Simulation summary

When the Hᵢ-V_As associate in cubic GaAs (charge 0, atom: As with 4 Ga at 2.41 to 2.49 Å, 4.0 Å from the defect) is calculated with PBEsol ΔSCF on r2SCAN geometries (remark: such values missed their lab check; one k-point can split like atoms by about 0.3 eV), the core-level As 3d binding-energy shift (relative to the perfect crystal) is 0.15 eV.